Calculated properties

Q: What does r²SCAN+rVV10 give for the Ti-Pt-Al compound TiPt4Al in F-43m?
A: The calculated Eg is 0.00 eV.

Task: estimate the vdW-DF-cx result for ZnZrO2Br2 in P4mm.
Answer: calculated Eg 1.50 eV